Computed values

the reaction Ru(hfac)2(CO)2(g) + Al(CH3)3(g) → Ru(s) + Al(hfac)(CH3)2(g) + Hhfac(g) + 1/2 C2H4(g) + 2 CO(g) (Hhfac: hexafluoroacetylacetone (enol), hfac: hexafluoroacetylacetonate) was studied in rev-vdW-DF2 (remark: this method missed its lab check, putting depositions too far uphill), where its electronic reaction energy equals 0.49 eV, its reaction free energy with each gas at 1 bar (200 °C) equals -1.54 eV, its reaction free energy with each gas at 1 bar (300 °C) equals -1.93 eV and its reaction free energy with each gas at 1 bar (400 °C) equals -2.32 eV.

Within HSE06 ΔSCF on r2SCAN+rVV10 geometries, an N atom (in a molecule with no bond to the surface; bonded to 2 H and N; accepting an H bond from O) of intact adsorbed MeNHNH2 on α-cristobalite SiO₂(101) surface with 4.9 single silanol groups per nm² (coverage 0.61 per nm²) (remark: not checked against measurements) is found to have a core-level N 1s binding-energy shift (relative to N bonded to 2 H and N in gaseous MeNHNH2) of 0.77 eV.

F-decorated O vacancy near the interface of amorphous ZrO₂ on amorphous Al₂O₃ (0.9 Å into the amorphous Al2O3 from interface 1) was studied in HISS (remark: one site in one model; includes a wider rearrangement of the stack; not checked against measurements), where its binding energy (positive if bound) relative to a free F atom (charge +1 before and after) equals 7.29 eV, its binding energy (positive if bound) relative to a free F atom (charge 0 before and after) equals 6.20 eV and its binding energy (positive if bound) relative to a free F atom (Fermi level at the CBM of amorphous ZrO2) equals 6.20 eV.

the enol tautomer of acetylacetone adsorbed on bare Nb(110) (coverage 0.81 per nm², intact) was studied in r2SCAN+rVV10 (remark: at best metastable, as a reacted form is lower in r2SCAN+rVV10), where its deformation energy of the surface equals 0.36 eV, its deformation energy of the adsorbate equals 4.32 eV, its interaction energy of the deformed adsorbate and surface equals -8.20 eV and its nonlocal dispersion term of the adsorption energy equals -0.66 eV.

HCOOH* dissociation to COOH* and H* on the Rh(211) surface at a Cp precoverage of 1.7 nm⁻² (1.78 nm² cell) was studied in rev-vdW-DF2 (remark: not checked against measurements; the search may have missed a lower arrangement of the layer), where its reaction energy (each species adsorbed separately) equals -0.71 eV.

An O atom (bonded to 3 In; to 4 In without the defect; 2.14 Å from the defect) at interstitial H (charge -1; as a hydroxyl; nearest metals In at 2.5 Å, In at 2.5 Å, In at 2.8 Å, In at 3.0 Å and In at 3.3 Å) in amorphous In-Ga-O with In:Ga = 3:1 was studied in LAK on r2SCAN geometries (remark: such values missed their lab check; a learned potential made the glass; it may ionize in a larger cell; metals trap two of the electrons, and in HSE06 such forms are almost never as stable as charge +1; includes a lasting rearrangement of the glass), where its quadrupole coupling C_Q of ¹⁷O equals 3.60 MHz.

interstitial hydrogen close to the interface of a HfO₂/SiO₂ bilayer on (001)-oriented Si₀.₇₅Ge₀.₂₅ biaxially strained to the Si lattice constant (1.4 Å into the amorphous SiO2 from interface 1, the upper (001) face of Si0.75Ge0.25 against SiO2, bonded to 2 Si at charge +1, bonded to 1 Si at charge -1) was studied in HSE (remark: one site in one model; its rebonding leaves an atom further out short of a bond; its depth differs with its charge; this method missed its lab check; includes rebonding), where its mass-weighted displacement ΔQ between the charge states (+1/0) equals 9.3 amu^½ Å.

Within r²SCAN, an O atom (bonded to 2 In and 1 Zn; to 2 In and 2 Zn without the defect; 2.78 Å from the defect) at interstitial H (charge -1; as a hydroxyl; nearest metals Ga at 2.4 Å, In at 2.5 Å, Ga at 2.5 Å, Zn at 2.6 Å and Zn at 2.6 Å) in amorphous In-Ga-Zn oxide (In:Ga:Zn = 5:1:6) (remark: not checked against measurements; a learned potential made the glass; it may ionize in a larger cell; metals trap two of the electrons, and in HSE06 such forms are almost never as stable as charge +1; includes a lasting rearrangement of the glass; without the cell's charged background, about 0.2 eV higher per unit of positive charge; with the core hole its sign may differ) is found to have an initial-state O 1s binding-energy shift (relative to its element's mean in the defect-free film) of -0.07 eV and an initial-state O 1s binding-energy shift (relative to the same atom without the defect) of 0.28 eV.

Within LAK ΔSCF on r2SCAN geometries, a Ga atom (neighbours O at 1.85, 1.87, 1.88 and 2.24 Å; H at 1.71 Å; nearest metal In at 3.02 Å; 1.71 Å from the defect) at an O vacancy holding two H (charge 0; as two H on metals; the missing O was bonded to 1 In and 2 Ga; nearest metals Ga at 2.1 Å, In at 2.1 Å, Ga at 2.4 Å, Ga at 3.2 Å and In at 3.7 Å) in amorphous mixed oxide of indium, gallium and zinc in the atomic proportions 3:2:1 (remark: not checked against measurements; a learned potential made the glass) is found to have a core-level Ga 2p binding-energy shift (relative to its element's mean in the defect-free film) of -0.01 eV.

The (111) surface of AlP (No. 216) (19.0 Å slab, with a stepped cut in a cell of 7.74 × 7.74 Å at 60°, on one of the slab's two faces, for the Al atom 2.46 Å below the outermost atom) was studied in r²SCAN (remark: may depend on the slab's thickness), where its Bader charge equals 2.12 e and its shortest Al-P distance equals 2.372 Å.

An ordered monolayer of the alcohol C12H26O (R-OH → RO* + ½ H2, R = dodecyl) on bare (111)-oriented gold surface (3.92 molecules per nm², 2 per cell) was studied in r2SCAN+rVV10 on rev-vdW-DF2 geometries (remark: this kind of calculation missed its lab check; such changes were mostly too negative; without the herringbone reconstruction), where its change in work function on coating equals -0.63 eV.

Os on Ga's site in wurtzite GaN (P63mc) (charge +2, spin 1/2, about Cs symmetry, nucleus: Ga with 4 N at 1.91 to 2.06 Å, 3.17 Å from the atom with the most spin, mean of 2 alike) was studied in HSE (remark: the isotropic part lacks core polarization), where its principal ⁶⁹Ga hyperfine value (smallest in size) equals 41.2 MHz, its principal ⁶⁹Ga hyperfine value (middle in size) equals 41.5 MHz and its principal ⁶⁹Ga hyperfine value (largest in size) equals 61.0 MHz.